Computed values

Task: estimate the HISS result for a Cr atom occupying a Mn lattice site in a sheet of CaCl4Mn (on 1 of 6 sublattice sites).
Answer: ionization potential 7.9 eV

Q: What does r2SCAN+SOC give for the (11-20) surface of FrRuF6 in R-3m (4.1 Å film)?
A: The ionization potential is 7.9 eV.

Q: What does PBEsol give for the monoclinic ordered LiBr0.5I0.5 (010) surface in Cm, No. 8 (8.6 Å thick)?
A: The ionization potential is 6.7 eV.

Q: What does r2SCAN give for the tetragonal AuInTe2 (001) surface in I-42m, No. 121 (20.7 Å thick)?
A: The ionization potential is 5.8 eV.

Q: What does r2SCAN+SOC give for the rhombohedral AsCuSSi (11-20) surface in R3m, No. 160 (3.8 Å thick)?
A: The ionization potential is 5.5 eV.

Task: estimate the PBEsol result for the cubic thallium hexachloroplatinate (111) surface in Fm-3m, No. 225 (16.8 Å thick).
Answer: ionization potential 6.7 eV

Task: estimate the HSE06 result for the (11-20) surface of MgPb3S4 in R-3m (6.1 Å film).
Answer: ionization potential 5.0 eV

Q: What does LDA give for a two-dimensional structure of monoclinic lithium fluorosulfonate in C2/m, No. 12 (2L)?
A: The ionization potential is 8.4 eV.

Task: estimate the PBEsol result for the (100) surface of TaVO5 in P4/n (10.2 Å film) (remark: doubtful: the cell's symmetry or starting geometry may have kept it from a lower structure).
Answer: ionization potential 7.2 eV

Q: What does TASK give for a two-dimensional structure of ordered HfS0.5Se1.5?
A: The ionization potential is 6.2 eV.

Q: What does TM give for a two-dimensional structure of ordered In0.75Ga0.25Se0.75S0.25?
A: The ionization potential is 6.0 eV.

Task: estimate the revTPSS result for a two-dimensional structure of monoclinic ClIZr in C2/m, No. 12 (2L).
Answer: ionization potential 4.1 eV

Q: What does HSE06 give for the tetragonal AgBHg2Se4 (100) surface in I-4, No. 82 (11.5 Å thick)?
A: The ionization potential is 6.0 eV.

Q: What does rev-vdW-DF2 give for a two-dimensional structure of kaolinite (Al2H4O9Si2) (2L) (remark: doubtful)?
A: The ionization potential is 8.4 eV.

Q: What does PBEsol+D3(BJ) give for a two-dimensional structure of rhombohedral zinc telluride in R-3m, No. 166 (1 monolayer)?
A: The ionization potential is 5.1 eV.
Experiment gives ZnTe (phase not stated) an ionisation energy of 5.76 eV (photothreshold).

Task: estimate the r2SCAN result for the monoclinic O4SnZr (001) surface in C2/c, No. 15 (7.6 Å thick).
Answer: ionization potential 6.7 eV